Simulation summary

monoclinic TaNaS6 (#9)
functional: DFT-r2SCAN
electron density of states mass: 7.5 m_e
effective density of conduction states at 300 K: 5.1e+20 per cm³
distance to the next conduction band: 0.02 eV
hole mass: 3.7 m_e
hole density of states mass: 5.5 m_e
effective density of valence states at 300 K: 3.3e+20 per cm³